We ran r2SCAN+U on Fe5O12Ti3 (space group P1, #1) and found that its electron density of states mass is 17 m_e, its effective density of conduction states at 300 K is 1.7e+21 per cm³, its distance to the next conduction band of its spin is 0.02 eV, its distance to the conduction bottom of the other spin is 0.00 eV, its hole mass is 19 m_e and its hole density of states mass is 12 m_e.
When C22H4F8O2 (space group P-1, #2) is calculated with r2SCAN+rVV10, the formation energy is -0.48 eV per atom.
When GeNi6Si (space group P4/mmm, #123) is calculated with DFT-r2SCAN, the states at the Fermi level is 0.52 per eV per atom.
When Fe4Ga8Y (space group I4/mmm, #139) is calculated with DFT-r2SCAN, the field gradient Vzz (Y) is 5.30 ×10²¹ V/m², the field gradient's asymmetry (Y) is 0.12, the field gradient Vzz (Fe) is 2.38 ×10²¹ V/m² and the field gradient's asymmetry (Fe) is 0.78.